Calculated properties

crystal, space group, system, functional, remark, result
InGaAl2N4, "I-42m, tetragonal", "neutral vacancy on the In sublattice, 40 atoms per supercell, pure elements as reference", PET-OMat-S (machine-learned potential), -, formation energy 5.76 eV
InGa4BP6, P1, "Pb substituting for Ga (site 1 of 4), 1 in 8", MACE-MPA-0 (machine-learned potential), -, substitution energy 1.52 eV
BS2, "P21/c, monoclinic", -, r²SCAN+D3(BJ), -, lattice constant a 6.814 Å; lattice constant b 10.54 Å; lattice constant c 7.712 Å
ScBiS2, "C2/c, monoclinic", -, HSE06, doubtful: it includes the strain energy of another functional's geometry, formation energy -1.39 eV per atom